Simulation summary

Pb$_{2}$Si$_{3}$Sn$_{3}$ (P3m1) by PBEsol → calculated bandgap 0.00 eV
ScIn2N3 (P3m1), -1% biaxial strain in the (0001) plane by HSE06 → calculated bandgap 1.65 eV
SSe$_{3}$Si$_{2}$ (Cm) by GW (G0W0 from r2SCAN) → calculated bandgap 3.68 eV
CsRbHCl (R3m) by HSE06 → calculated bandgap 4.21 eV